DFT results

Au<sub>5</sub>Cu<sub>3</sub> (I4mm, no. 107); HSE03; computed electronic band gap: 0.0 eV